Ba2AsSe3Br (space group Pnma) / r²SCAN+rVV10 / V/N 31.1 Å³/atom
ScTiTe4 (space group P2/m, No. 10) / r²SCAN+rVV10 / V/N 28.7 Å³/atom
Na2BiUO6 (space group P21/c, No. 14) / r²SCAN / V/N 13.9 Å³/atom
CdS0.364Se0.636 (space group P63mc), random alloy / r²SCAN+rVV10 / V/N 27.1 Å³/atom